First-principles data

Within r2SCAN, the barium silver osmium oxide Ba2AgOsO6 (I4/m, no. 87) is found to have an electron density-of-states effective mass of 5.0 m0, a NC (300 K) of 2.8e+20 cm^-3, an energy difference from the first conduction band to the next with the same spin of 0.02 eV, a hole effective mass of 11 m0, a hole DOS effective mass of 11 m0 and a Nv at room temperature of 9e+20 cm^-3.